[PBEsol] Y2Sc2Si3 (space group #187): lowest ω_opt(Γ) (< 0 if imaginary) = 55.06 cm⁻¹
[PET-OMAD-S (machine-learned potential)] Ti3VCN (space group #44): lowest ω_opt(Γ) (< 0 if imaginary) = 206.9 cm⁻¹
[MACE-MPA-0 (machine-learned potential)] CsRbI2 (space group #166): lowest ω_opt(Γ) (< 0 if imaginary) = 41.83 cm⁻¹
[MACE-MPA-0 (machine-learned potential)] SiCO4 (space group #9): lowest ω_opt(Γ) (< 0 if imaginary) = 48.09 cm⁻¹
[PET-OMAD-S+D3(BJ) (machine-learned potential)] Hf4ZrSe10 (space group #12): lowest ω_opt(Γ) (< 0 if imaginary) = 38.39 cm⁻¹
[SevenNet-0 (machine-learned potential)] Mg2MnB6 (space group C2/m): lowest ω_opt(Γ) (< 0 if imaginary) = 170.4 cm⁻¹
[rigid-ion Morse (force field)] ScAlO3 (space group #161): lowest ω_opt(Γ) (< 0 if imaginary) = 216.0 cm⁻¹
[MACE-MPA-0 (machine-learned potential)] HfTi5N6 (space group #12): lowest ω_opt(Γ) (< 0 if imaginary) = 133.5 cm⁻¹